Calculated properties

r²SCAN with HSE06 band edges predicts that F at the P position (FP) in AlGa3P4 (P-43m, no. 215) (atomically ordered alloy) has a zero-phonon line energy E_ZPL for capture of an electron by the defect with charge +2 of 1.16 eV, a Franck–Condon shift for electron capture at charge +2 of 0.22 eV, a mean phonon energy of the q → q − 1 electron-capture transition with q = +2 of 23 meV, a lower limit of the Huang-Rhys parameter for electron capture at q = +2 of 9.7, a classical ΔEb for nonradiative electron capture at charge +2 of 1.00 eV and an emission linewidth at room temperature for electron capture by the +2 charge state of 0.26 eV.
DFT (r2SCAN) predicts that a Zn atom (bonded to 3 O; to 4 O without the defect; 3.44 Å from the defect) at an O vacancy holding two H (charge +2; as one H on metal and a hydroxyl; the missing O was bonded to 2 In and 1 Ga; nearest metals Ga at 1.7 Å, In at 2.3 Å, In at 2.9 Å, In at 3.3 Å and Zn at 3.4 Å) in amorphous In-Ga-Zn-O (In:Ga:Zn = 3:1:1) (remark: not checked against measurements; a learned potential made the glass; includes a lasting rearrangement of the glass; without the cell's charged background, about 0.2 eV higher per unit of positive charge; with the core hole its sign may differ) has a Zn 1s binding energy shift in the initial-state approximation, relative to the Zn mean in the pristine film of 0.68 eV and an initial-state ΔBE(Zn 1s) vs. the same atom without the defect of 0.35 eV.
RPBE//rev-vdW-DF2 gives CH3CH2CH2C on Al/Cu-terminated θ-CuAl2(101) (remark: the same calculation in rev-vdW-DF2 missed its lab check) a formation energy (reference species: CH4(g), H2(g)) of 4.63 eV.
HSE06-D3(BJ)//r²SCAN+rVV10 gives the reaction AsH2* + H* → AsH* + H2(g) (elimination from an adsorbed fragment; the group's H leaves with the other site's H) at two bonded surface atoms (Ga-AsH2 and Sb-H) on otherwise uncovered (110) surface of GaSb (surface cell area 1.58 nm²) (remark: not checked against measurements) a ΔE‡ of 1.52 eV.
binary-encounter-Bethe (BEB) theory on G0W0 levels//ωB97X-D3(BJ) predicts that gaseous AlH(PH3) (name: hydrido(phosphine)aluminium) (remark: this method missed its lab check) has a maximum total EI cross section of 10.3 Å².
ωB97X-D3(BJ) predicts that gaseous Hf(CH3O)3F has a molecular dipole moment of 2.87 D.
LDA on rescaled PBEsol geometries predicts that the close-packed B-type step (triangular microfacet) on the Ti-terminated (111) surface of TiN (Fm-3m, no. 225) ((332) vicinal surface, unreconstructed, single-layer step, terrace 13.8 Å, lowest-energy edge termination in PBEsol at midway chemical potentials, lowest-coordinated atom Ti with 3 neighbours, nonstoichiometric with +0.67 N per period w.r.t. bulk and terraces) (remark: such dipoles came out smaller than the few measured ones) has a step-edge dipole p_step per unit cell along the step (positive if the work function drops) of 0.384 D.
LAK on r²SCAN geometries predicts that an O atom (of a hydroxyl; neighbours Ga at 1.93 Å (which has 4 O), In at 2.28 Å (7 O); H at 1.003 Å; 1.0 Å from the defect) at interstitial H (charge -1; as a hydroxyl; nearest metals Ga at 2.4 Å, In at 2.6 Å, Ga at 2.7 Å, Ga at 2.8 Å and Ga at 3.1 Å) in amorphous oxide of In and Ga in the atomic ratio 1:2 (remark: such values missed their lab check; a learned potential made the glass; metals trap two of the electrons, and in HSE06 such forms are almost never as stable as charge +1; includes a lasting rearrangement of the glass) has a ¹⁷O quadrupole coupling C_Q (eQV_zz/h) of -4.60 MHz and an EFG asymmetry parameter η of 0.73.
harmonic transition-state theory on r²SCAN+rVV10//rev-vdW-DF2 gives the reaction AlCpI* → AlI* + (Cp)* on Al-terminated NiAl(100) (remark: the same calculation in rev-vdW-DF2 missed its lab check on barriers; an adsorbate's ring lies on the surface, and has nearly left its metal; the barrier may be far too high, as the path may not begin at the reactant's lowest pose; further bonds break past the saddle) a log₁₀ of the forward rate constant kf (s⁻¹) at 200 °C of 5.9, a log₁₀ of the forward rate constant kf (s⁻¹) at 300 °C of 7.2 and a log₁₀ of the forward rate constant kf (s⁻¹) at 400 °C of 8.1.
transition-state theory on PBEsol with r²SCAN+rVV10's prefactor predicts that a single Mo atom adsorbed at an A-type, square-microfaceted step of Au(111) (remark: the same calculation in r2SCAN+rVV10 missed its lab check on barriers; the adatom is metastable, as it's lower once it enters or rearranges the surface; the prefactor is assumed, and may be tenfold off; only a scale, as the barrier is under 3 kT) has a kex,down per path (T = 25 °C) of 1.1e+12 s⁻¹, a kex,down per path (T = 100 °C) of 1.1e+12 s⁻¹, a kex,down per path (T = 250 °C) of 1.2e+12 s⁻¹ and a kex,down per path (T = 400 °C) of 1.2e+12 s⁻¹.
r²SCAN-D4/SMD//B3LYP-D4 gives the SiH2(GeH3)-OH + OH⁻ Si-O bond-cleavage step in water, on a cluster model of SiGe (3 added explicit waters, c(etchant) = 1 mol/L, along the associative path) (remark: this method missed its lab check) a G_rel of the reactant complex (RC) at 25 °C, with the infinitely separated reactants set to zero of -17.2 kJ/mol, a Gibbs free energy of the first transition state (Si-O bond formation) relative to the separated reactants at 25 °C of 36.9 kJ/mol, a free energy of the adduct intermediate relative to the isolated reactants at 25 °C of 2.6 kJ/mol, a G(TS2) − G(separated reactants) for Si–O bond breaking with H transfer at 25 °C of 34.3 kJ/mol and a ΔG(separated reactants → product complex) at 25 °C of -18.1 kJ/mol.
DD-PBE0 on HSE06 geometries gives a complex of Ti at the Mg position and the O vacancy (TiMg–VO) in rock salt MgO (charge 0, spin 1, about C4v symmetry, nucleus: Mg with 6 O at 2.09 to 2.11 Å, 3.07 Å from the atom with the most spin, mean of 4 alike) an e²qQ/h for ²⁵Mg of -0.38 MHz and a Voronoi atomic spin population ρ of 0.003 electrons.
r²SCAN+rVV10 predicts that the reaction Hf-O + H2O → Hf-OH + H-O of one molecule with one Hf-O bond in amorphous-phase La2Hf2O7 (at one 2.03 Å bond picked for a low transition state, with the attacked Hf bonded to 6 O, and the leaving O to 1 Hf and 3 La at angles of 87°, 95° and 96° to the bond, in the product) (remark: a learned potential made the glass; other bonds change too; the molecule falls apart with no barrier; the attacked bond doesn't fully break) has a separation between the Hf under attack and the departing O of 2.35 Å, a distance between the attacked Hf and the O of the molecule of 2.25 Å, an interatomic distance between the reacting molecule's O and the migrating H of 1.91 Å and a d(O_leaving–H_transferred) of 0.97 Å.
hybrid DFT (HSE06) predicts that an O vacancy in amorphous Sn-Zn oxide (Sn:Zn = 1:2) (mean over sites, Fermi level at the conduction band minimum, against ½O2) (remark: a learned potential made the glass; not checked against measurements) has an E_form, charge state +2 of 3.20 eV.
hybrid DFT (HSE06) gives interstitial C near the interface of Al2O3 on 4H-SiC(0001) (2.8 Å into the amorphous Al2O3 from interface 1, the Si face, (0001), of 4H-SiC against Al2O3, bonded to 1 Al + 2 O at charge +2, bonded to 2 Al + 1 H + 1 O at charge -2) (remark: one site in one model; its rebonding leaves an atom further out short of a bond; the defect moves or rebonds away from this site; its depth differs with its charge; this method missed its lab check; includes rebonding) a ΔQ (+2/0) of 10.6 amu^½ Å.
DD-PBE0 on HSE06 geometries gives a complex of F at the O position and F at the O position (FO–FO) in ZrHfO4 (Pc, no. 7) (polar orthorhombic phase, Hf and Zr in alternate (001) planes, charge -1, spin 1/2, on the O site with 1 Hf and 2 Zr at a mean 2.11 Å and the O site with 1 Hf and 2 Zr at a mean 2.11 Å, about C1 symmetry, nucleus: Zr with 5 O at 2.17 to 2.80 Å and 2 F at 2.20 to 2.32 Å, with the most spin) (remark: this charge is never the stable one) a Voronoi atomic spin population ρ of 0.439 electrons.
PW6B95-D3(BJ)//ωB97X-D3(BJ) gives the reactant complex of the gas-phase insertion CoCl2 + SiCl2 → Co(SiCl3)Cl (quartet) (remark: not checked against measurements) a 298 K enthalpy referenced to the isolated reactants of -132.1 kJ/mol.
DFT (PBEsol) gives diffusion of the interstitial N along the Σ3 (112)[1-10] symmetric tilt grain boundary in CsCl-type IrAl (remark: not checked against measurements) a segregation energy referenced to the identical defect in bulk IrAl (negative values favor segregation) of -1.74 eV.
r²SCAN+rVV10 gives one triplet O2 molecule in amorphous-phase Zr2Al2O7 (most stable location in one simulation box, center-to-nearest-atom distance in undisturbed glass: 0.97 Å, shortest contact: O···Al 2.00 Å) (remark: not checked against measurements; a learned potential made the glass; bonds of the glass change; the search can miss sites where the gas takes an electron or reacts) a solution energy E_sol (gas-phase reference, negative = bound) of 1.55 eV and a zero-point energy (ZPE) contribution to the energy of solution of 0.07 eV.
r²SCAN+rVV10 gives one Cl2 molecule in amorphous SiO2 of ordinary density, built by bond switching (at one cell's bottleneck, in a ring of 7 Si and 7 O atoms, centred 1.94 Å from the nearest atom of the undisturbed glass, closest contact Cl to O 2.66 Å) (remark: not checked against measurements; the glass is a bond-switching model) a permeation energy barrier ΔE_perm (top of the easiest pathway through the glass, with the free gas as zero) of 1.74 eV, a bottleneck energy of the easiest diffusion path through the glass, relative to the most stable site of 2.34 eV and a ZPE-corrected minus uncorrected permeation barrier of 0.05 eV.
r²SCAN on HSE06 geometries predicts that Mn at the La position (MnLa) in hexagonal La2O3 (charge +2, spin 1, about C3v symmetry, nucleus: Mn with 4 O at 1.68 to 1.73 Å, part of the defect and with the most spin) has a Voronoi atomic spin population ρ of 1.719 electrons.
DLPNO-CCSD(T)/CBS//B3LYP-D4 plus ωB97M-V/SMD solvation gives the reaction of HF with Ga(OH)2(H2O)–PH2 (model compound for GaP) that cleaves the Ga–P linkage in aqueous solution (direct mechanism with no adduct intermediate, 3 additional explicit waters, etchant concentration 1 mol/L) (remark: this method missed its lab check; the change with temperature is unreliable; the metal has fewer neighbors than in many solids, so may react far more easily than its film; the metal may hold too few waters; ωB97M-V's barriers on metals are below measured ones) a log10(k_Eyring/s⁻¹) per bond at 80 °C with 1 mol/L etchant of 1.8.
DFT (r2SCAN) predicts that N on Si's site at the C core of the basal 90° Shockley partial in SiC (P63mc) (4H polytype, Burgers vector 1/3⟨1-100⟩, line along ⟨11-20⟩, glide plane (0001), core structure: glide set, with the double-period reconstruction, one defect per 12.3 Å of line) (remark: this method missed its lab check in Si) has a binding energy to the dislocation (positive = attractive) at a Fermi level 0.48 eV above the VBM of 1.68 eV and a binding energy to the dislocation (positive = attractive) at a Fermi level 2.4 eV above the VBM of 1.97 eV.
r²SCAN molecular dynamics gives the recoil ejection of O from the surface of unterminated rutile SnO2(110) (one run with a 7.515 eV kick on the outermost O, 2-fold O-Sn bonded to the surface, 50° from the outward normal at a random open azimuth, 1.29 nm² surface cell at 0 K) a highest force resisting the escape of O from the surface of 3.18 eV/Å, an upward displacement of the O atom at maximum force of 0.63 Å, a θ_exit (from the surface normal, as the O comes clear) of 68 degrees, an in-plane Ek of the O recoil as it escapes the surface of 1.25 eV, a slab kinetic energy at the moment of O escape of 0.59 eV and a Δr_max of the slab atoms as the ejected O comes clear of 0.28 Å.
PBE0-D3(BJ)/SMD//B3LYP-D4 with no outer waters and a literature proton hydration energy gives the aqueous equilibrium [Pt(C3H3O4)(H2O)3]⁺ ⇌ [Pt(C3H2O4)(H2O)2] + H2O + H⁺ (ligand, in any protonation state: malonate) (remark: the same calculation in ωB97M-V/SMD missed its lab check; the method's mean absolute error on like measurements is 4.1 log units; a structure keeps a stray imaginary mode) a pKa (25 °C) of -4.1.
DFT (PBEsol) predicts that a (110)-stacked superlattice of perovskite-structured SrTiO3 and SrHfO3 (2/2 cation-layer sequence, fully relaxed, Pc symmetry, pseudocubic axes ordered a ≤ b) (remark: the same calculation in PBEsol on the r2SCAN+rVV10 structure missed its lab check) has an optical relative permittivity parallel to a of 5.14, an optical dielectric constant along the b axis of 5.14 and an optical-frequency dielectric constant for E ∥ c of 4.87.
transition-state theory with Eckart tunneling on r²SCAN-D4//ωB97X-D3(BJ) gives gas-phase Zr(N(CH3)2)4 + N2H4 → Zr(N(CH3)2)3(NH2NH) + HN(CH3)2 (remark: the same calculation in ωB97M-V missed its lab check on rates; overstated, as the saddle lies below the reactants) a log10 of the high-pressure-limit rate constant (cm³ molecule⁻¹ s⁻¹) at 100 °C of -13.2, a log10 of the high-pressure-limit rate constant (cm³ molecule⁻¹ s⁻¹) at 200 °C of -13.6, a log10 of the high-pressure-limit rate constant (cm³ molecule⁻¹ s⁻¹) at 300 °C of -13.8 and a log10 of the high-pressure-limit rate constant (cm³ molecule⁻¹ s⁻¹) at 400 °C of -13.9.
DFT (r2SCAN) predicts that S trapped at a vacancy of Ti in TiSi2 (Fddd) (remark: not checked against measurements; the lowest interstitial has a host atom off its site, which may take a high barrier to reach) has a log10 of the vacancy-to-host-atom ratio at which half of the sulfur is trapped at 800 °C of -10.8.
PBEsol ΔSCF on r²SCAN+rVV10 geometries predicts that a C atom (bonded to 3 H and C; 3.8 Å above the adsorbate-free surface's top heavy atom) of intact adsorbed AlEt3 on Co(0001) (clean surface) (surface coverage 1.19 nm⁻²) (remark: not checked against measurements; partly dissociated, with a bond stretched by over 18%; at best metastable, as a reacted form is lower; the hole is probably overscreened in this small cell) has a core-level C 1s binding-energy shift (relative to C bonded to 3 H and C in gaseous AlEt3, after adding the adsorbate-free surface's work function) of -0.86 eV.
rev-vdW-DF2 predicts that a 3-atom Mn cluster on the bare InP(110) surface (putative global minimum, unreacted with the surface) (remark: the same calculation in r2SCAN+rVV10 missed its lab check; an atom lies within the surface; the intact adatom is only metastable; rests on an intact structure that is metastable against reacting with the surface; the flat form isn't level) has an energy released per atom when isolated adatoms aggregate into the cluster (positive if exothermic) of 0.56 eV.
ωB97M-V/SMD//B3LYP-D4 with 12 explicit outer waters gives [BaF(OH)(H2O)4] dissolved in water (roughly pentagonal pyramidal, singlet) a total IAO charge of the explicit outer hydration shell of -0.03 e.
DD-PBE0 on HSE06 geometries predicts that Ag at the Al position (AgAl) in sapphire (Al2O3) (charge +1, spin 1/2, about C1 symmetry, nucleus: Al with 6 O at 1.82 to 1.99 Å, 2.85 Å from the atom with the most spin) has a ²⁷Al quadrupolar coupling constant of -2.32 MHz and a Voronoi atomic spin population ρ of -0.003 electrons.